First-principles data

| compound | symmetry | theory | result |
|---|---|---|---|
| InIrGe | P4/nmm | r2SCAN meta-GGA | mean atoms-in-molecules (AIM) basin volume for Ir 23.1 Å3; mean atoms-in-molecules (AIM) basin volume for In 19.2 Å3; mean atoms-in-molecules (AIM) basin volume for Ge 15.1 Å3 |
| FeCa₃N₃ | Cmcm | r2SCAN meta-GGA | mean atoms-in-molecules (AIM) basin volume for Ca 12.9 Å3; mean atoms-in-molecules (AIM) basin volume for Fe 15.8 Å3; mean atoms-in-molecules (AIM) basin volume for N 17.3 Å3 |
| NbTiLa₂N₅ | Cmc2₁ | r2SCAN meta-GGA | mean atoms-in-molecules (AIM) basin volume for La 18.1 Å3; mean atoms-in-molecules (AIM) basin volume for Ti 8.1 Å3; mean atoms-in-molecules (AIM) basin volume for Nb 10.5 Å3; mean atoms-in-molecules (AIM) basin volume for N 14.1 Å3 |
| IrMgLaO₆ | P312 | r2SCAN meta-GGA | mean atoms-in-molecules (AIM) basin volume for La 19.2 Å3; mean atoms-in-molecules (AIM) basin volume for Mg 4.5 Å3; mean atoms-in-molecules (AIM) basin volume for Ir 10.0 Å3; mean atoms-in-molecules (AIM) basin volume for O 14.5 Å3 |
| WFe2Ni | I-4m2 | r2SCAN meta-GGA | mean atoms-in-molecules (AIM) basin volume for W 14.6 Å3; mean atoms-in-molecules (AIM) basin volume for Fe 11.1 Å3; mean atoms-in-molecules (AIM) basin volume for Ni 11.7 Å3 |
| InRb₃OS₂ | C2/m | r2SCAN+rVV10 | mean atoms-in-molecules (AIM) basin volume for Rb 29.0 Å3; mean atoms-in-molecules (AIM) basin volume for In 18.0 Å3; mean atoms-in-molecules (AIM) basin volume for O 20.6 Å3; mean atoms-in-molecules (AIM) basin volume for S 39.2 Å3 |
| MoTi₅ | P1̄ | r2SCAN meta-GGA | mean atoms-in-molecules (AIM) basin volume for Ti 15.4 Å3; mean atoms-in-molecules (AIM) basin volume for Mo 24.0 Å3 |
| Ru₂MgSi₂ | I4/mmm | r2SCAN meta-GGA | mean atoms-in-molecules (AIM) basin volume for Mg 6.5 Å3; mean atoms-in-molecules (AIM) basin volume for Ru 21.9 Å3; mean atoms-in-molecules (AIM) basin volume for Si 14.0 Å3 |
| RbCdSnCl5 | C2/c | r2SCAN+rVV10 | mean atoms-in-molecules (AIM) basin volume for Rb 29.2 Å3; mean atoms-in-molecules (AIM) basin volume for Cd 20.4 Å3; mean atoms-in-molecules (AIM) basin volume for Sn 22.6 Å3; mean atoms-in-molecules (AIM) basin volume for Cl 35.6 Å3 |
| CrRhGa2 | Fm-3m | r2SCAN meta-GGA | mean atoms-in-molecules (AIM) basin volume for Cr 11.4 Å3; mean atoms-in-molecules (AIM) basin volume for Rh 18.1 Å3; mean atoms-in-molecules (AIM) basin volume for Ga 13.1 Å3 |
| C22H32N2O11 | P1 | r2SCAN+rVV10 | mean atoms-in-molecules (AIM) basin volume for C 9.4 Å3; mean atoms-in-molecules (AIM) basin volume for H 4.9 Å3; mean atoms-in-molecules (AIM) basin volume for O 16.6 Å3; mean atoms-in-molecules (AIM) basin volume for N 11.9 Å3 |
| Ta₃Sb₂S₆ | P6₃/mcm | r2SCAN meta-GGA | mean atoms-in-molecules (AIM) basin volume for Ta 12.9 Å3; mean atoms-in-molecules (AIM) basin volume for Sb 34.5 Å3; mean atoms-in-molecules (AIM) basin volume for S 22.5 Å3 |
| Au₆Pd₂Y | C2/m | r2SCAN meta-GGA | mean atoms-in-molecules (AIM) basin volume for Y 13.0 Å3; mean atoms-in-molecules (AIM) basin volume for Pd 17.0 Å3; mean atoms-in-molecules (AIM) basin volume for Au 18.9 Å3 |
| In₂PdMg₃ | Cmmm | r2SCAN meta-GGA | mean atoms-in-molecules (AIM) basin volume for Mg 6.7 Å3; mean atoms-in-molecules (AIM) basin volume for Pd 33.2 Å3; mean atoms-in-molecules (AIM) basin volume for In 33.8 Å3 |
| CePdBi | F-43m | r2SCAN+rVV10 | mean atoms-in-molecules (AIM) basin volume for Ce 22.2 Å3; mean atoms-in-molecules (AIM) basin volume for Pd 23.0 Å3; mean atoms-in-molecules (AIM) basin volume for Bi 34.4 Å3 |
| Ir₂NiO₆ | P4₂/mnm | r2SCAN+U | mean atoms-in-molecules (AIM) basin volume for Ni 8.1 Å3; mean atoms-in-molecules (AIM) basin volume for Ir 11.4 Å3; mean atoms-in-molecules (AIM) basin volume for O 10.4 Å3 |